Calculated properties

According to DD-PBE0 on HSE06 geometries, C on O's site next to La on Hf's site in monoclinic HfO2 in P21/c (charge -2, spin 1/2, on the O site with 4 Hf at a mean 2.20 Å, about C1 symmetry, nucleus: O with 4 Hf at 2.09 to 2.34 Å, 2.65 Å from the atom with the most spin) (remark: the sign means little, as η is near 1) has an electric quadrupole interaction constant eQV_zz/h of O-17 of -0.86 MHz.

At the r²SCAN+rVV10 level, an O atom (in C6H13O3V; bonded to V) of the adsorbed product of the step O-VO(OiPr)2* + H → O-VO(OiPr)(OCMe2)* + H2 (earlier: VO(OiPr)3 binds at O-H and loses OiPr as iPrOH) on silanol-terminated SiO2 (α-cristobalite, (101) face) with 4.9 single ≡Si–OH sites per nm² (0.61 nm⁻² coverage) (remark: the product may have lower forms) shows an O–V bond length of 1.59 Å and a height relative to the topmost heavy atom of the surface before adsorption of 2.1 Å.